Calculated properties

1. lead antimonide Pb3Sb2 in R-3m, no spin: r²SCAN+rVV10 volume 32.5 Å³ per atom
2. NiPdB in Pmn21: r2SCAN modulus of elasticity in shear 36 GPa, Young's modulus E 102 GPa
3. BaTa3Zn5 intermetallic in P-3m1: r2SCAN formation energy -0.12 eV atom⁻¹
4. ZnRu2O5 in Pmn21: r2SCAN site magnetic moment (max.) 1.02 μ_B, magnetisation μ_0M 0.00 T, magnitude of the spin polarisation of the Fermi-level density of states 0.00 %
5. (111) Si2B11P surface in Cm: r2SCAN (remark: may be polar) surface energy 2.83 J/m²
6. Cu3Be2O5 in P42/mmc: r²SCAN+U max. AM spin splitting 0.97 eV, mean altermagnetic band splitting 0.346 eV
7. TaSe3 in P21/m, no spin: r²SCAN+rVV10 volume 21.9 Å³ per atom
8. MgBH3 in Pnma: r2SCAN compression modulus 40 GPa
9. Mn2TiGa in Fm-3m: r2SCAN magnetic moment per atom 1.20 Bohr magnetons per atom
10. copper rhodium titanium oxide Cu2RhTiO6 in Ibca: r2SCAN density 5.97 g/cm³, formation energy with respect to competing phases 76 meV atom⁻¹, energy of cohesion 5.01 eV atom⁻¹
11. barium zirconium tin oxide BaZrSnO5 in P4/nmm: r2SCAN density 3.42 g/cm³, formation energy with respect to competing phases 349 meV atom⁻¹, energy of cohesion 5.76 eV atom⁻¹
12. Zr2TiO6 in P2/c: r²SCAN+rVV10 computed band gap E_g 3.55 eV